With ωB97M-V//ωB97X-D3(BJ), we obtain for gaseous CoBr2 (name: cobalt dibromide) (remark: not checked against measurements) an ionization energy without geometry relaxation of 10.51 eV, a vertical EA of 2.61 eV, an EA (adiabatic) of 2.67 eV and a first VDE of the corresponding monoanion of 2.78 eV.
With r²SCAN-D4//ωB97X-D3(BJ), we obtain for gaseous SnF3Br (name: bromotrifluorotin) (remark: not checked against measurements) an ionization energy without geometry relaxation of 12.12 eV, an ionization energy (adiabatic) of 11.58 eV, a vertical EA of 1.46 eV, an EA (adiabatic) of 2.67 eV and a first VDE of the corresponding monoanion of 3.80 eV.
With B2GP-PLYP-D3(BJ)//ωB97X-D3(BJ), we obtain for gaseous GaEt (name: ethylgallium) an ionization energy without geometry relaxation of 7.56 eV.
Calculations on gaseous SbO2 (name: antimony dioxide) with PBE0-D3(BJ)//ωB97X-D3(BJ) (remark: not checked against measurements) yield an ionization energy without geometry relaxation of 10.23 eV, a vertical EA of 3.12 eV, an EA (adiabatic) of 3.36 eV and a first VDE of the corresponding monoanion of 3.37 eV.
Calculations on gaseous TiF2(NH3) (name: amminedifluorotitanium) with PBE0-D3(BJ)//ωB97X-D3(BJ) (remark: not checked against measurements) yield an ionization energy without geometry relaxation of 6.76 eV, an ionization energy (adiabatic) of 6.46 eV, a vertical EA of 0.29 eV, an EA (adiabatic) of 0.37 eV and a first VDE of the corresponding monoanion of 0.38 eV.
Calculations on gaseous La(SH) (name: (sulfanyl)lanthanum) with CCSD(T)//ωB97X-D3(BJ) (remark: not checked against measurements; not a one-electron transition, so may not be a spectrum's first strong band) yield an ionization energy without geometry relaxation of 5.70 eV.
Calculations on gaseous FeI(CO)4 (name: tetracarbonyliodoiron) with B2GP-PLYP-D3(BJ)//ωB97X-D3(BJ) (remark: not checked against measurements) yield an ionization energy without geometry relaxation of 8.80 eV and an ionization energy (adiabatic) of 8.76 eV.
Calculations on gaseous Zr(OtBu) (name: (tert-butoxo)zirconium) with B2GP-PLYP-D3(BJ)//ωB97X-D3(BJ) (remark: not checked against measurements; spin-contaminated) yield an ionization energy without geometry relaxation of 5.78 eV, an ionization energy (adiabatic) of 5.71 eV, a vertical EA of 0.08 eV, an EA (adiabatic) of 0.21 eV and a first VDE of the corresponding monoanion of 0.38 eV.
With CCSD(T)//ωB97X-D3(BJ), we obtain for gaseous InCl(NMe3) (name: chloro(trimethylamine)indium) (remark: not checked against measurements) an ionization energy without geometry relaxation of 8.23 eV, an ionization energy (adiabatic) of 7.82 eV, an EA (adiabatic) of 0.11 eV and a first VDE of the corresponding monoanion of 0.24 eV.
With r²SCAN-D4//ωB97X-D3(BJ), we obtain for gaseous CHBrI (name: bromoiodomethyl radical) (remark: not checked against measurements) an ionization energy without geometry relaxation of 8.04 eV, a vertical EA of 0.56 eV, an EA (adiabatic) of 1.68 eV and a first VDE of the corresponding monoanion of 2.52 eV.
With CCSD(T)//ωB97X-D3(BJ), we obtain for gaseous SiF3(NH3) (name: amminetrifluorosilicon) (remark: not checked against measurements) an ionization energy without geometry relaxation of 8.19 eV, an ionization energy (adiabatic) of 5.40 eV, a vertical EA of 0.74 eV, an AEA (anion consists of loosely bound fragments) of 2.27 eV and a vertical detachment energy (VDE) of the anion as a loosely bound fragment complex of 3.54 eV.
With CCSD(T)//ωB97X-D3(BJ), we obtain for gaseous ZnEtF (name: ethylfluorozinc) an ionization energy without geometry relaxation of 10.58 eV.
Calculations on gaseous B(CF3)2 (name: bis(trifluoromethyl)boron) with PBE0-D3(BJ)//ωB97X-D3(BJ) (remark: not checked against measurements) yield an ionization energy without geometry relaxation of 10.53 eV, an adiabatic IE with rearrangement upon ionization of 5.82 eV and a vertical EA of 1.76 eV.
Calculations on gaseous Rh(CO)4 (name: tetracarbonylrhodium) with B2GP-PLYP-D3(BJ)//ωB97X-D3(BJ) (remark: not checked against measurements) yield an ionization energy without geometry relaxation of 7.60 eV, an ionization energy (adiabatic) of 6.76 eV, a vertical EA of 2.29 eV, an EA (adiabatic) of 3.19 eV and a first VDE of the corresponding monoanion of 3.93 eV.
With B2GP-PLYP-D3(BJ)//ωB97X-D3(BJ), we obtain for gaseous Me2SO2 (name: dimethyl sulfone) an ionization energy without geometry relaxation of 10.80 eV and an ionization energy (adiabatic) of 10.59 eV.
Calculations on gaseous PtI (name: platinum monoiodide) with B2GP-PLYP-D3(BJ)//ωB97X-D3(BJ) (remark: not checked against measurements; includes a large, rough spin-orbit shift) yield an ionization energy without geometry relaxation of 8.69 eV and an EA (adiabatic) of 2.36 eV.
Calculations on gaseous SnCl3(OEt) (name: trichloro(ethoxo)tin) with r²SCAN-D4//ωB97X-D3(BJ) (remark: not checked against measurements) yield an ionization energy without geometry relaxation of 10.23 eV, a vertical EA of 0.92 eV, an EA (adiabatic) of 2.35 eV and a first VDE of the corresponding monoanion of 3.44 eV.
Calculations on gaseous ZnMe(GeH3) (name: (germyl)(methyl)zinc) with PBE0-D3(BJ)//ωB97X-D3(BJ) (remark: not checked against measurements) yield an ionization energy without geometry relaxation of 8.94 eV, an ionization energy (adiabatic) of 8.42 eV, an EA (adiabatic) of 0.08 eV and a first VDE of the corresponding monoanion of 0.80 eV.
With ωB97M-V//ωB97X-D3(BJ), we obtain for gaseous OsOF (name: fluorooxoosmium) (remark: not checked against measurements; spin-contaminated) an ionization energy without geometry relaxation of 9.58 eV.
Calculations on gaseous SiCl3(OSiH3) (name: trichloro(siloxy)silane) with ωB97M-V//ωB97X-D3(BJ) (remark: not checked against measurements) yield an ionization energy without geometry relaxation of 11.65 eV, an ionization energy (adiabatic) of 10.66 eV, an EA (adiabatic) of 0.45 eV and a first VDE of the corresponding monoanion of 2.75 eV.
With ωB97M-V//ωB97X-D3(BJ), we obtain for gaseous TiClBr (name: bromochlorotitanium) an ionization energy without geometry relaxation of 8.44 eV.
Calculations on gaseous ZrH3Cl (name: chlorotrihydridozirconium) with ωB97M-V//ωB97X-D3(BJ) (remark: not checked against measurements) yield an ionization energy without geometry relaxation of 11.12 eV, an adiabatic IE with rearrangement upon ionization of 8.29 eV, a vertical EA of 0.86 eV, an EA (adiabatic) of 1.20 eV and a first VDE of the corresponding monoanion of 1.47 eV.
Calculations on gaseous Mo(NH2)2 (name: diamidomolybdenum) with ωB97M-V//ωB97X-D3(BJ) (remark: not checked against measurements) yield an ionization energy without geometry relaxation of 7.19 eV, an ionization energy (adiabatic) of 6.84 eV, a vertical EA of 0.45 eV, an EA (adiabatic) of 0.54 eV and a first VDE of the corresponding monoanion of 0.54 eV.
With r²SCAN-D4//ωB97X-D3(BJ), we obtain for gaseous IF3 (name: iodine trifluoride) (remark: not checked against measurements) an ionization energy without geometry relaxation of 10.88 eV, an ionization energy (adiabatic) of 10.84 eV, a vertical EA of 1.34 eV, an EA (adiabatic) of 2.78 eV and a first VDE of the corresponding monoanion of 3.80 eV.